r2SCAN molecular dynamics run on bare Pt(111), one impact of a neutral 4 eV Xe atom, incident at 45° from the normal, on a line that passes 1.30 Å from Pt at the top and 0.93 Å from Pt at the top, slab at 0 K, depths below the host's highest atom, negative above it (remark: one trajectory, not a mean) finished: increase in potential energy at t = 160.2 fs = 1.72 eV, increase in potential energy at t = 172.2 fs = 1.55 eV, increase in potential energy at t = 250.2 fs = 1.12 eV, increase in potential energy at t = 286.2 fs = 1.17 eV, increase in potential energy at t = 322.2 fs = 0.95 eV, increase in potential energy at t = 394.2 fs = 0.46 eV
r2SCAN molecular dynamics run on rearranged a-Si3N4 slab with NH2 and NH species, recoil ejection of NH from the surface, single trajectory, recoil energy 10.53 eV, whole NH group kicked along the outward surface normal, 2 N–Si bonds to the surface, group's N atom 2.12 Å below the topmost atom, 1.16 nm² cell, 0 K (remark: a learned potential made the glass) finished: increase in potential energy at t = 57.8 fs = 8.26 eV, increase in potential energy at t = 72.8 fs = 8.45 eV, increase in potential energy at t = 87.8 fs = 8.44 eV
r2SCAN molecular dynamics run on monoclinic HfO2(-111) after fluorination to a coverage of 18.3 F/nm², one impact of a neutral 5 eV H atom, incident along the normal, aimed at a point 0.1 Å from the highest Hf atom, on a line that passes 0.54 Å from F 1.8 Å above the top and 0.10 Å from Hf at the top, slab at 0 K, depths below the host's highest atom, negative above it (remark: the total energy wasn't well conserved; one trajectory, not a mean) finished: increase in potential energy at t = 0.3 fs = -0.01 eV, increase in potential energy at t = 2.3 fs = 0.03 eV, increase in potential energy at t = 4.4 fs = 0.38 eV, increase in potential energy at t = 6.6 fs = 1.39 eV, increase in potential energy at t = 8.4 fs = 2.81 eV, increase in potential energy at t = 9.3 fs = 2.17 eV
r2SCAN molecular dynamics run on clean Si(100)-p(2×2) with buckled dimers, one impact of a neutral 25 eV Ar atom, normal incidence, aimed 0.1 Å from the topmost Si atom, impact parameters 0.10 Å to top-layer Si and 1.82 Å to Si lying 1.4 Å below the top, slab temperature 0 K, depth measured from the topmost host atom (negative above it) (remark: one trajectory, not a mean) finished: increase in potential energy at t = 425.1 fs = 10.96 eV
r2SCAN molecular dynamics run on clean Mo(110), one impact of a neutral 25 eV Ar atom, incidence ⊥ surface, two top-layer Mo atoms 1.56 and 1.68 Å off the incident axis, slab T = 0 K, depth from the top host atom (+ below, − above) (remark: one trajectory, not a mean) finished: increase in potential energy at t = 49.7 fs = 11.49 eV, increase in potential energy at t = 118.2 fs = 16.60 eV, increase in potential energy at t = 139.9 fs = 17.32 eV, increase in potential energy at t = 160.2 fs = 15.43 eV, increase in potential energy at t = 199.8 fs = 12.90 eV, increase in potential energy at t = 244.9 fs = 9.75 eV
r2SCAN molecular dynamics run on clean W(110), one impact of a neutral 35 eV Ar atom, incidence along the surface normal, impact parameter 0.87 Å with respect to first-layer W and 0.84 Å with respect to W at 2.1 Å depth, surface temperature 0 K, depth counted downward from the top host atom (remark: one trajectory, not a mean) finished: increase in potential energy at t = 29 fs = 17.98 eV, increase in potential energy at t = 36.6 fs = 10.19 eV, increase in potential energy at t = 51.9 fs = 7.38 eV, increase in potential energy at t = 65.2 fs = 7.50 eV, increase in potential energy at t = 71.8 fs = 7.12 eV, increase in potential energy at t = 84.8 fs = 8.25 eV
r2SCAN molecular dynamics run on α-quartz SiO2(0001) with 9.7 geminal silanols per nm², recoil ejection of O from the surface, kick along the outward normal to the O atom, which has 2 O-Si bonds to the surface and lies 1.51 Å below the highest atom, 1.44 nm² cell at 0 K, one trajectory after a recoil of 12.93 eV finished: increase in potential energy at t = 4.45 fs = 2.18 eV, increase in potential energy at t = 9.51 fs = 5.04 eV, increase in potential energy at t = 15.72 fs = 7.47 eV, increase in potential energy at t = 22.21 fs = 8.71 eV, increase in potential energy at t = 31.15 fs = 9.79 eV, increase in potential energy at t = 43.15 fs = 10.85 eV
r2SCAN molecular dynamics run on Si0.5Ge0.5(100)-(2×1), with one H on each dimer atom, then modified (H replaced by F: 1.6 per nm²), recoil ejection of F from the surface, kick along the outward normal to the F atom, which has 1 F-Si bond to the surface and is outermost, 1.22 nm² cell at 0 K, one trajectory after a recoil of 6.783 eV finished: increase in potential energy at t = 6.78 fs = 1.56 eV, increase in potential energy at t = 14.9 fs = 3.17 eV, increase in potential energy at t = 23.9 fs = 4.25 eV, increase in potential energy at t = 35.9 fs = 5.09 eV, increase in potential energy at t = 49.4 fs = 5.55 eV, increase in potential energy at t = 65.9 fs = 5.56 eV